According to GGA-PBEsol, AlBiO2 (No. 12) has an electronic DOS in a window of about ±0.4 eV centered on the Fermi energy of 0.143 states/eV per atom and a maximum zone-centre vibrational frequency of the computational cell of 587.1 cm-1.
According to r²SCAN, MgY3O (Pm-3m) has an electronic DOS in a window of about ±0.4 eV centered on the Fermi energy of 0.594 states/eV per atom.
At the GGA-PBEsol level, In2Mg6Sr (No. 123) shows an electronic DOS in a window of about ±0.4 eV centered on the Fermi energy of 0.421 states/eV per atom and a maximum zone-centre vibrational frequency of the computational cell of 242.1 cm-1.
At the r²SCAN level, ordered Zr3ZnAl0.5In1.5 (No. 107) shows an electronic DOS in a window of about ±0.4 eV centered on the Fermi energy of 0.663 states/eV per atom.
According to WC, rock-salt InN (No. 225) has an electronic DOS in a window of about ±0.4 eV centered on the Fermi energy of 0.210 states/eV per atom.
According to GGA-PBEsol, AgAu3La2Si4 (No. 21) has an electronic DOS in a window of about ±0.4 eV centered on the Fermi energy of 0.261 states/eV per atom, a Voigt–Reuss–Hill shear modulus of 60.23 GPa, a Hill Young's modulus EH of 154.6 GPa, a maximum zone-centre vibrational frequency of the computational cell of 423.7 cm-1, a formation energy referenced to the I4/mmm phases of LaAg2Si2 and LaAu2Si2 of -5.795 meV atom⁻¹ and a ν_VRH of 0.284.
According to GGA-PBEsol, YZrAs (I4/mmm) has an electronic DOS in a window of about ±0.4 eV centered on the Fermi energy of 0.798 states/eV per atom.
According to r²SCAN, BaCa3Zn4Ge4 (C2/m) (-0.8% uniaxial strain along [001]) has an electronic DOS in a window of about ±0.4 eV centered on the Fermi energy of 0.197 states/eV per atom, a ΔE vs. the undeformed cell of 0.607 meV atom⁻¹ and a uniaxial stress (+ tensile, − compressive) of -1.045 GPa.
At the DFT-LDA level, Ca2O4V (No. 227) shows an electronic DOS in a window of about ±0.4 eV centered on the Fermi energy of 0.451 states/eV per atom, a spin polarization ratio near the Fermi energy of 92.94 % and a maximum spin magnetic moment on a single atom of 0.973 μB.
At the HISS level, Nb (No. 223) shows an electronic DOS in a window of about ±0.4 eV centered on the Fermi energy of 0.880 states/eV per atom and a maximum zone-centre vibrational frequency of the computational cell of 257.5 cm-1.
According to r²SCAN, Ir3Se8 (No. 148) has an electronic DOS in a window of about ±0.4 eV centered on the Fermi energy of 0.346 states/eV per atom, a Voigt–Reuss–Hill shear modulus of 63.39 GPa, a Hill Young's modulus EH of 156.1 GPa, a C11 of 177.2 GPa, a C12 of 53.96 GPa and a C13 of 65.02 GPa.
According to optB88-vdW, ordered Hf0.5Ti2.5MoGa2 (No. 12) has an electronic DOS in a window of about ±0.4 eV centered on the Fermi energy of 0.620 states/eV per atom.
According to r²SCAN+SOC, In6SbAs5 (Cm) has an electronic DOS in a window of about ±0.4 eV centered on the Fermi energy of 0.049 states/eV per atom.
At the DFT-LDA level, AlInNi (No. 216) (remark: doubtful) shows an electronic DOS in a window of about ±0.4 eV centered on the Fermi energy of 0.382 states/eV per atom.
According to optPBE-vdW, ordered Zr0.5Ti0.5Nb2Mo3 (No. 12) has an electronic DOS in a window of about ±0.4 eV centered on the Fermi energy of 1.026 states/eV per atom.
According to PBEsol+SOC, MgMn2O3 (No. 71) (at the lattice parameters of MgCu2O3) has an electronic DOS in a window of about ±0.4 eV centered on the Fermi energy of 0.341 states/eV per atom, a maximum spin magnetic moment on a single atom of 4.103 μB and a magnitude of the largest atomic orbital magnetic moment of 0.001 μB.
At the PBEsol+SOC level, Cu3Pt (No. 221) shows an electronic DOS in a window of about ±0.4 eV centered on the Fermi energy of 0.499 states/eV per atom.
At the r²SCAN+rVV10 level, InMnRh2 (No. 166) shows an electronic DOS in a window of about ±0.4 eV centered on the Fermi energy of 0.438 states/eV per atom and a maximum spin magnetic moment on a single atom of 4.124 μB.
At the r²SCAN level, FeRh2Sn (No. 139) shows an electronic DOS in a window of about ±0.4 eV centered on the Fermi energy of 0.464 states/eV per atom, a spin polarization ratio near the Fermi energy of -42.00 % and a maximum spin magnetic moment on a single atom of 3.397 μB.
At the r²SCAN level, Co2Pt (No. 164) shows an electronic DOS in a window of about ±0.4 eV centered on the Fermi energy of 0.859 states/eV per atom, a spin polarization ratio near the Fermi energy of -65.56 % and a maximum spin magnetic moment on a single atom of 2.021 μB.
At the r²SCAN+rVV10 level, Co2Cu3NiSn6 (No. 148) shows an electronic DOS in a window of about ±0.4 eV centered on the Fermi energy of 0.520 states/eV per atom and a formation energy referenced to the P-3m1 phases of NiCuSn2 and CoCuSn2 of -0.630 meV atom⁻¹.
At the vdW-DF-cx level, MnPt10W (No. 12) (remark: not the ground state; doubtful) shows an electronic DOS in a window of about ±0.4 eV centered on the Fermi energy of 0.942 states/eV per atom.
According to GGA-PBEsol, MnRu3V2 (No. 123) (remark: not the ground state) has an electronic DOS in a window of about ±0.4 eV centered on the Fermi energy of 0.952 states/eV per atom, a spin polarization ratio near the Fermi energy of 23.90 % and a maximum spin magnetic moment on a single atom of 3.404 μB.
At the DFT-LDA level, Al4As3B2N3 (No. 156) shows an electronic DOS in a window of about ±0.4 eV centered on the Fermi energy of 0.192 states/eV per atom.
According to WC, YLuB2 (P-1) has an electronic DOS in a window of about ±0.4 eV centered on the Fermi energy of 0.631 states/eV per atom.
According to r²SCAN, CoMn3Sn8 (No. 89) has an electronic DOS in a window of about ±0.4 eV centered on the Fermi energy of 0.521 states/eV per atom, a spin polarization ratio near the Fermi energy of -5.93 % and a maximum spin magnetic moment on a single atom of 4.005 μB.
According to r²SCAN, BaGe2Mg2 (No. 69) has an electronic DOS in a window of about ±0.4 eV centered on the Fermi energy of 0.263 states/eV per atom.
According to rVV10, Pt2S2SeSnTe3 (No. 8) has an electronic DOS in a window of about ±0.4 eV centered on the Fermi energy of 0.299 states/eV per atom, a Voigt–Reuss–Hill shear modulus of 24.51 GPa, a Hill Young's modulus EH of 62.09 GPa, a maximum zone-centre vibrational frequency of the computational cell of 268.4 cm-1, a formation energy referenced to the C2/m phases of SnPt2S2Se4 and SnPt2S2Te4 of 19.34 meV atom⁻¹ and a ν_VRH of 0.266.
According to GGA-PBEsol, MnVZr2 (No. 166) has an electronic DOS in a window of about ±0.4 eV centered on the Fermi energy of 1.272 states/eV per atom, a Voigt–Reuss–Hill shear modulus of 41.51 GPa, a Hill Young's modulus EH of 112.8 GPa, a C11 of 183.9 GPa, a C12 of 102.3 GPa and a C13 of 111.2 GPa.
According to r²SCAN+D3(BJ), AuIn (No. 129) has an electronic DOS in a window of about ±0.4 eV centered on the Fermi energy of 0.292 states/eV per atom.
According to optB88-vdW, NbRu (No. 59) has an electronic DOS in a window of about ±0.4 eV centered on the Fermi energy of 1.207 states/eV per atom.
At the HSE level, Ag2Al3Sr (No. 191) shows an electronic DOS in a window of about ±0.4 eV centered on the Fermi energy of 0.242 states/eV per atom.